First-principles data

Q: What does r2SCAN meta-GGA give for Ni₅InAs (No. 123)?
A: The CIE L* is 82, the CIELAB a* is 0.00, the CIELAB b* is 8 and the metric chroma C*_ab is 8.

Q: What does r2SCAN meta-GGA give for Y₄CuPSe₂ (No. 10)?
A: The CIE L* is 57, the CIELAB a* is 3, the CIELAB b* is -9 and the metric chroma C*_ab is 9.

Q: What does r2SCAN meta-GGA give for BaSc₂Pt₂ (No. 139)?
A: The CIE L* is 74, the CIELAB a* is 7, the CIELAB b* is 12 and the metric chroma C*_ab is 14.

Q: What does r2SCAN meta-GGA give for Mg₂PtGa₆ (No. 12)?
A: The CIE L* is 87, the CIELAB a* is 0.00, the CIELAB b* is 3 and the metric chroma C*_ab is 3.

Task: estimate the r2SCAN meta-GGA result for BaRh₄P₂ (No. 136).
Answer: CIE L* 82, CIELAB a* 0.00, CIELAB b* 4 and metric chroma C*_ab 4

Task: estimate the r2SCAN meta-GGA result for La₂Pt₄CuSb₃ (No. 115).
Answer: CIE L* 74, CIELAB a* 0.00, CIELAB b* 2 and metric chroma C*_ab 2

Task: estimate the r2SCAN+U result for double perovskite Sr₂NiReO₆.
Answer: CIE L* 49, CIELAB a* -2, CIELAB b* -4 and metric chroma C*_ab 4

Q: What does r2SCAN meta-GGA give for Y₄MgRuZn₂ (No. 166)?
A: The CIE L* is 76, the CIELAB a* is 1, the CIELAB b* is -2 and the metric chroma C*_ab is 2.